DFT results

Within vdW-DF3-opt2, F8LaSr2 (Immm) is found to have a theoretical band gap of 0.00 eV.